Calculations on Si3Ge (P-4m2) with C on 0.521% of the Si sites (1.9×10²⁰ cm⁻³) (ordered alloy, periodic array of neutral dopants, site beside 4 Si, at the undoped r2SCAN lattice, site symmetry -42m) with DFT (r2SCAN) (remark: not checked against measurements; another form is close in energy, and other methods may prefer it) yield an average C nearest-neighbor distance of 2.021 Å, a C offset from the regular lattice position of 0.00 Å, an average first-shell distance around the replaced atom in the undoped lattice of 2.362 Å, a mean linear eigenstrain of the cell of -0.159 %, a relative change in lattice parameter c on relaxing the cell of -0.153 % and a lattice strain perpendicular to the c axis upon cell relaxation of -0.163 %.